[DFT (LDA)] H3 Li3 N2 (#6), S on the N site (S_N) (4-fold site), site fraction 1/8 (remark: doubtful: it includes the strain energy of another functional's geometry): substitutional energy = -0.57 eV